With r2SCAN+rVV10, we obtain for the (11-20) surface of AgCuAl4 [P3m1] (7.1 Å film) (remark: doubtful) a mean density of states in a window of roughly ±0.2 eV centred on E_F of 0.337 states/eV per atom.

With rev-vdW-DF2, we obtain for a sheet of TaPtTe5 [Cmcm] (2 layers) a mean density of states in a window of roughly ±0.2 eV centred on E_F of 0.274 states/eV per atom.

Calculations on NaCrF6 [Fm-3m, cubic] with DFT-PBEsol yield a mean density of states in a window of roughly ±0.2 eV centred on E_F of 0.977 states/eV per atom, a spin polarization near the Fermi level of 100 %, a Voigt–Reuss–Hill shear modulus of 8.11 GPa, an isotropic Young's modulus in the Voigt–Reuss–Hill (VRH) scheme of 21.59 GPa, an elastic stiffness coefficient c11 of 51.87 GPa and an elastic stiffness coefficient c12 of 6.12 GPa.

Calculations on TiRuP [P-62m] with DFT-r2SCAN yield a mean density of states in a window of roughly ±0.2 eV centred on E_F of 0.697 states/eV per atom.

With DFT-PBEsol, we obtain for the (11-20) surface of Bi2AsSe [R-3m] (10.2 Å film) a mean density of states in a window of roughly ±0.2 eV centred on E_F of 0.204 states/eV per atom.

With DFT-r2SCAN, we obtain for the (001) facet of Co8Au [I4/mmm, tetragonal] (5.3-Å-thick slab) a mean density of states in a window of roughly ±0.2 eV centred on E_F of 0.764 states/eV per atom, a spin polarization near the Fermi level of -60.07 % and a largest single-site spin moment (m_max) of 2.054 μ_B.

With DFT-r2SCAN, we obtain for RuCo4Ni [Amm2, orthorhombic] a mean density of states in a window of roughly ±0.2 eV centred on E_F of 0.860 states/eV per atom, a spin polarization near the Fermi level of -43.68 % and a largest single-site spin moment (m_max) of 1.991 μ_B.

Calculations on BaPt2AsSb [P21/m, monoclinic] with MVS (remark: doubtful) yield a mean density of states in a window of roughly ±0.2 eV centred on E_F of 0.429 states/eV per atom.

With HSE12s, we obtain for the (100) facet of RuNi4Al5 [C2/m, monoclinic] (11.8-Å-thick slab) a mean density of states in a window of roughly ±0.2 eV centred on E_F of 0.298 states/eV per atom.

With DFT-HSE06, we obtain for the (10-10) surface of LuIrAl [P-62m] (17.9 Å film) a mean density of states in a window of roughly ±0.2 eV centred on E_F of 0.509 states/eV per atom.

With OFR2, we obtain for a (010) film of PdZn5 (about 12 Å thick, with In for the outermost Zn) a mean density of states in a window of roughly ±0.2 eV centred on E_F of 0.285 states/eV per atom.

With DFT-PBEsol, we obtain for a (10-11) film of Al (about 11 Å thick, with Cu for the outermost Al) a mean density of states in a window of roughly ±0.2 eV centred on E_F of 0.375 states/eV per atom.

Calculations on Nb4CrN5 [I4/m] with DFT-r2SCAN yield a mean density of states in a window of roughly ±0.2 eV centred on E_F of 0.369 states/eV per atom, a spin polarization near the Fermi level of 20.84 % and a largest single-site spin moment (m_max) of 2.544 μ_B.

With BLYP, we obtain for Pt3Pd2Zn4 [P-3m1, trigonal] a mean density of states in a window of roughly ±0.2 eV centred on E_F of 0.268 states/eV per atom.

With DFT-r2SCAN, we obtain for the (110) facet of ScHf3Pt2 [Pmc21, orthorhombic] (7.9-Å-thick slab) a mean density of states in a window of roughly ±0.2 eV centred on E_F of 0.804 states/eV per atom.

With SOGGA, we obtain for the (11-20) surface of CaNbB4 [P6/mmm] (6.2 Å film) a mean density of states in a window of roughly ±0.2 eV centred on E_F of 0.559 states/eV per atom.